DFT results

PBEsol on HSE06 geometries run on C [Fd-3m], As on C's site next to N on C's site, charge +1, spin 1/2, about Cs symmetry, nucleus: As with 1 N at 1.71 Å and 3 C at 1.77 to 1.78 Å, part of the defect, 2.71 Å from the atom with the most spin (remark: the isotropic part lacks core polarization; in a test radical the isotropic part was over 25% off the all-electron value) finished: isotropic ⁷⁵As hyperfine coupling a = -4.35 MHz, axial ⁷⁵As hyperfine coupling b (A∥ = a + 2b) = -0.56 MHz